* ZnO (P63mc) with Hf on 6.25% of the Zn sites (2.6×10²¹ cm⁻³), periodic array of neutral dopants, at the undoped r2SCAN lattice, site symmetry 3m, no spin-orbit coupling: TASK on r2SCAN geometries (remark: not checked against measurements; another form is close in energy, and other methods may prefer it; the Fermi level is uncertain) Fermi level position above the CBM 2.206 eV
* BAs (F-43m) with Sn replacing 1.56% of the B atoms (5.7×10²⁰ cm⁻³), neutral dopants in a periodic supercell, undoped r2SCAN lattice parameters, without SOC: LAK on r2SCAN geometries (remark: not checked against measurements) Fermi level position above the CBM 0.159 eV
* O-substituted AlN (P63mc, N-site dopant fraction 6.25%, dopant concentration 3.0×10²¹ cm⁻³), neutral dopants in a periodic supercell, undoped r2SCAN lattice parameters, without SOC: r2SCAN (remark: not checked against measurements; the sampled k-points may miss some valleys) height of the Fermi level above the conduction band bottom in the undoped crystal with the same free-electron density and a uniform neutralising background 0.996 eV
* H-doped InGaZnO$_4$ (R3m, 1% of O sites, 4.9×10²⁰ cm⁻³), Ga and Zn on distinct layers, neutral supercell dopants, site coordinated by 1 Ga + 3 Zn, host r2SCAN lattice constants, SOC neglected: LAK on r2SCAN geometries (remark: not checked against measurements) rigid-band Fermi level above the CBM of the pristine host at the same electron density 0.762 eV, density of states at the Fermi energy for a rigid-band model of the pristine host with equal electron density 1.2e+21 per eV per cm³
* cubic ZnS (F-43m) containing 8.0×10²⁰ cm⁻³ substitutional I on S sites (3.12% site fraction), neutral dopants in a periodic supercell, undoped r2SCAN lattice parameters, without SOC: TASK on r2SCAN geometries (remark: not checked against measurements) rigid-band Fermi level above the CBM of the pristine host at the same electron density 0.859 eV, density of states at the Fermi energy for a rigid-band model of the pristine host with equal electron density 4.5e+21 per eV per cm³
* cubic diamond (Fd-3m) with 1.56% substitution of C by As (dopant density 2.8×10²¹ cm⁻³), neutral dopants in a periodic supercell, undoped r2SCAN lattice parameters, without SOC: TASK on r2SCAN geometries (remark: not checked against measurements) height of the Fermi level above the conduction band bottom in the undoped crystal with the same free-electron density and a uniform neutralising background 0.440 eV
* AlN (P63mc) with O on 1.39% of the N sites (6.7×10²⁰ cm⁻³), periodic array of neutral dopants, at the undoped r2SCAN lattice, no spin-orbit coupling: r2SCAN (remark: not checked against measurements) rigid-band Fermi level above the CBM of the pristine host at the same electron density 0.737 eV, density of states at the Fermi energy for a rigid-band model of the pristine host with equal electron density 2.3e+21 per eV per cm³
* cubic SrTiO3 (Pm-3m) with Nb on 3.7% of the Ti sites (6.2×10²⁰ cm⁻³), periodic array of neutral dopants, at the undoped r2SCAN lattice, no spin-orbit coupling: r2SCAN (remark: not checked against measurements; forms that distort the whole host were lower) Fermi level position above the CBM 0.114 eV
* tantalum-doped α-Ga$_2$O$_3$ (R-3c), 6.25% Ga-site substitution, 2.6×10²¹ cm⁻³, neutral dopants in a periodic supercell, undoped r2SCAN lattice parameters, without SOC: LAK on r2SCAN geometries (remark: not checked against measurements; dopant states pin the Fermi level, so the carrier count is an estimate) Fermi level position above the CBM 0.712 eV
* hexagonal wurtzite-phase CdSe, space group P6₃mc (No. 186), with I on 6.25% of the Se sites (1.1×10^21 cm^-3), non-SOC calculation, ordered array of charge-neutral dopants, undoped r2SCAN+rVV10 cell parameters: LAK on r2SCAN geometries (remark: not checked against measurements) Fermi level position above the CBM 1.390 eV
* MgZnO$_2$ (Pmc2₁) containing 6.6×10²⁰ cm⁻³ Mo dopants on Mg sites (Mo occupancy of 3.12% of the Mg sites), ordered alloy, periodic array of neutral dopants, at the undoped r2SCAN lattice, site symmetry 1, no spin-orbit coupling: LAK on r2SCAN geometries (remark: not checked against measurements; another form is close in energy, and other methods may prefer it) height of the Fermi level above the conduction band bottom in the undoped crystal with the same free-electron density and a uniform neutralising background 0.741 eV
* Si$_3$Ge in the P-4m2 structure with 1.56% substitution of Ge by Sb (1.9×10²⁰ cm⁻³), ordered alloy phase, periodic dopants in the neutral charge state, undoped r2SCAN lattice vectors, spin-orbit effects omitted: LAK on r2SCAN geometries (remark: not checked against measurements; the sampled k-points may miss some valleys) height of the Fermi level above the conduction band bottom in the undoped crystal with the same free-electron density and a uniform neutralising background 0.200 eV
* 2H-MoTe2 (P63/mmc) with I on 2.08% of the Te sites (5.4×10²⁰ cm⁻³), bulk layered crystal, periodic array of neutral dopants, at the undoped r2SCAN+rVV10 lattice, no spin-orbit coupling: LAK on r2SCAN+rVV10 geometries (remark: not checked against measurements) rigid-band Fermi level above the CBM of the pristine host at the same electron density 0.125 eV, density of states at the Fermi energy for a rigid-band model of the pristine host with equal electron density 6.9e+21 per eV per cm³
* InN in the P63mc structure containing 8.9×10²⁰ silicon impurities per cubic centimeter on 2.78% of the indium lattice positions, neutral dopants in a periodic supercell, undoped r2SCAN lattice parameters, without SOC: HSE06 on r2SCAN geometries (remark: not checked against measurements) rigid-band Fermi level above the CBM of the pristine host at the same electron density 1.563 eV, density of states at the Fermi energy for a rigid-band model of the pristine host with equal electron density 1.5e+21 per eV per cm³
* substitutionally Cl-doped Zn$_2$SnO$_4$ (P$_{4122}$) (6.25% of O sites, 3.1×10²¹ cm⁻³), periodic array of neutral dopants, site beside 3 Zn and 1 Sn, at the undoped r2SCAN lattice, no spin-orbit coupling: LAK on r2SCAN geometries (remark: not checked against measurements) height of the Fermi level above the conduction band bottom in the undoped crystal with the same free-electron density and a uniform neutralising background 1.916 eV
* In$_2$O$_3$:Se (Ia-3, [Se] = 9.5×10²⁰ cm⁻³, 3.12% of In sites), periodic supercell, dopant charge state q = 0, site next to 6 O, undoped r2SCAN cell parameters, site point group 1, SOC not included: TASK on r2SCAN geometries (remark: not checked against measurements; another form is close in energy, and other methods may prefer it) rigid-band Fermi level above the CBM of the pristine host at the same electron density 1.110 eV, density of states at the Fermi energy for a rigid-band model of the pristine host with equal electron density 1.6e+21 per eV per cm³
* hexagonal wurtzite-phase CdSe, space group P6₃mc (No. 186), with In on 6.25% of the Cd sites (1.1×10^21 cm^-3), non-SOC calculation, ordered array of charge-neutral dopants, undoped r2SCAN+rVV10 cell parameters: HSE06 on r2SCAN geometries (remark: not checked against measurements) height of the Fermi level above the conduction band bottom in the undoped crystal with the same free-electron density and a uniform neutralising background 1.591 eV
* GaAlAs$_2$ in the P-4m2 structure with 3.12% substitution of As by Se (6.8×10²⁰ cm⁻³), ordered alloy phase, periodic dopants in the neutral charge state, undoped r2SCAN lattice vectors, spin-orbit effects omitted: HSE06 on r2SCAN geometries (remark: not checked against measurements) rigid-band Fermi level above the CBM of the pristine host at the same electron density 0.400 eV, density of states at the Fermi energy for a rigid-band model of the pristine host with equal electron density 4.9e+21 per eV per cm³
* InSb (F-43m) with Sn on 3.12% of the In sites (4.5×10²⁰ cm⁻³), periodic array of neutral dopants, at the undoped r2SCAN+rVV10 lattice, no spin-orbit coupling: TASK on r2SCAN geometries (remark: not checked against measurements; the sampled k-points may miss some valleys) height of the Fermi level above the conduction band bottom in the undoped crystal with the same free-electron density and a uniform neutralising background 0.991 eV
* W_Ti-doped cubic SrTiO$_3$ (Pm-3m) at 6.25% Ti-site occupancy (1.0×10^21 cm^-3), neutral dopants in a periodic supercell, undoped r2SCAN lattice parameters, without SOC: r2SCAN (remark: not checked against measurements) Fermi level position above the CBM 0.273 eV
* ZnSe (F-43m) with Al replacing 1.56% of the Zn atoms (3.4×10²⁰ cm⁻³), neutral dopants in a periodic supercell, undoped r2SCAN lattice parameters, without SOC: LAK on r2SCAN geometries (remark: not checked against measurements) Fermi level position above the CBM 0.795 eV
* crystalline InGaZnO$_4$ (R3m) at a substitutional Y doping level of 1.4×10²¹/cm³ (Zn-site fraction 11.1%), crystal with separate Ga and Zn layers, neutral dopants in a periodic supercell, undoped r2SCAN lattice parameters, without SOC: LAK on r2SCAN geometries (remark: not checked against measurements) Fermi level position above the CBM 1.282 eV
* Si-substituted α-Ga$_2$O$_3$ (R-3c, 1.56% Si on the Ga site, 6.5×10²⁰ cm⁻³), neutral dopants in a periodic supercell, undoped r2SCAN lattice parameters, without SOC: LAK on r2SCAN geometries (remark: not checked against measurements) height of the Fermi level above the conduction band bottom in the undoped crystal with the same free-electron density and a uniform neutralising background 0.865 eV
* substitutionally Cl-doped Zn$_2$SnO$_4$ (P$_{4122}$) (3.12% of O sites, 1.5×10²¹ cm⁻³), ordered neutral dopants, site coordinated by 3 Zn + 1 Sn, undoped-host r2SCAN lattice, point symmetry 1, no SOC: LAK on r2SCAN geometries (remark: not checked against measurements) rigid-band Fermi level above the CBM of the pristine host at the same electron density 1.361 eV, density of states at the Fermi energy for a rigid-band model of the pristine host with equal electron density 2.2e+21 per eV per cm³
* Te-substituted BP (F-43m, P-site dopant fraction 3.12%, dopant concentration 1.3×10²¹ cm⁻³), neutral dopants in a periodic supercell, undoped r2SCAN lattice parameters, without SOC: r2SCAN (remark: not checked against measurements) rigid-band Fermi level above the CBM of the pristine host at the same electron density 0.304 eV, density of states at the Fermi energy for a rigid-band model of the pristine host with equal electron density 6.9e+21 per eV per cm³
* BAs (F-43m) with Te replacing 1.56% of the As atoms (5.7×10²⁰ cm⁻³), neutral dopants in a periodic supercell, undoped r2SCAN lattice parameters, without SOC: TASK on r2SCAN geometries (remark: not checked against measurements) Fermi level position above the CBM 0.198 eV
* InGaZnO4 (R3m) with Ta on 11.1% of the Ga sites (1.4×10²¹ cm⁻³), crystal with Ga and Zn in separate layers, periodic array of neutral dopants, at the undoped r2SCAN lattice, site symmetry m, no spin-orbit coupling: r2SCAN (remark: not checked against measurements; another form is close in energy, and other methods may prefer it) rigid-band Fermi level above the CBM of the pristine host at the same electron density 1.875 eV, density of states at the Fermi energy for a rigid-band model of the pristine host with equal electron density 3.1e+21 per eV per cm³